Computed values

ReSeTe, two-dimensional crystal / r²SCAN (remark: doubtful) / WF: 3.6 eV
Ti3Se4Te2, two-dimensional crystal / rev-vdW-DF2 (remark: doubtful) / WF: 5.6 eV
VS2, sheet / PBEsol / WF: 5.5 eV
ZrTe2, sheet / LDA / WF: 5.1 eV
Hf4S3Te3Se2, two-dimensional crystal, -1% biaxial strain in its plane / WC (remark: doubtful) / WF: 5.1 eV
CoBi2Te4 (cobalt bismuth telluride), two-dimensional crystal / PBEsol / WF: 4.2 eV
HfSnSe4, sheet, +0.5% biaxial strain in its plane / PBEsol / WF: 5.8 eV
MoReS4 (molybdenum rhenium sulfide), two-dimensional crystal / r²SCAN / WF: 4.6 eV
NbSe2 (niobium selenide), two-dimensional crystal / PBE / WF: 5.5 eV
TaS2 (tantalum sulfide), two-dimensional crystal / MS2 / WF: 6.1 eV
TiSnSe4 (titanium tin selenide), two-dimensional crystal, -1% biaxial strain in its plane / PBE / WF: 5.8 eV
Sn2CrMoTe6 (tin chromium molybdenum telluride), two-dimensional crystal, on the lattice of Ge2CrMoTe6 / PBE / WF: 4.8 eV
SnSTe, two-dimensional crystal / PBE / WF: 5.2 eV
Nb2SeTe3, two-dimensional crystal, +1.6% uniaxial strain along a shortest lattice vector / LDA / WF: 5.3 eV
In2Te3 (indium telluride), two-dimensional crystal / PBE / WF: 5.4 eV
TaWMoS6 (tantalum tungsten molybdenum sulfide), two-dimensional crystal, -1.2% biaxial strain in its plane / r²SCAN / WF: 5.9 eV
NbSnS2Se2, sheet / vdW-DF-cx / WF: 5.6 eV
LaTe3 (lanthanum telluride), two-dimensional crystal / PBEsol / WF: 5.2 eV
CrSe2 (chromium selenide), two-dimensional crystal / HSE06 (remark: not the ground state; doubtful: this k-mesh is coarse for a metal) / WF: 6.5 eV
TaTeSe, two-dimensional crystal / r2SCAN+rVV10 / WF: 5.2 eV
HfTaSe4, sheet, -2% uniaxial strain in its plane, at right angles to a shortest lattice vector / PBE / WF: 4.8 eV
ZrSnSe2Te2, two-dimensional crystal / PBEsol (remark: doubtful) / WF: 5.6 eV
HfVS4, sheet, +2% biaxial strain in its plane / PBE / WF: 6.0 eV
ZnSiS3, two-dimensional crystal / PBE (remark: doubtful) / WF: 5.2 eV
NbSTe, two-dimensional crystal, on the lattice of PtSTe / PBE (remark: doubtful) / WF: 5.1 eV
Sn2Zr2Te3Se5, two-dimensional crystal / PBE / WF: 5.6 eV
Ta2Mo2Se3Te5, two-dimensional crystal, on the lattice of Mo2V2Se3Te5 / PBE (remark: doubtful) / WF: 4.6 eV
VTe2 (vanadium telluride), two-dimensional crystal / LDA / WF: 4.8 eV
Ta4SeS, sheet / HSEsol (remark: doubtful) / WF: 3.8 eV
TaWTe4 (tantalum tungsten telluride), two-dimensional crystal, -1.5% biaxial strain in its plane / PBEsol / WF: 4.9 eV
Sn3WS4Se4, sheet, on the lattice of Mo3WS4Se4 / LDA (remark: doubtful) / WF: 4.9 eV
GeSc2Se2Te2, two-dimensional crystal / LDA (remark: doubtful) / WF: 5.2 eV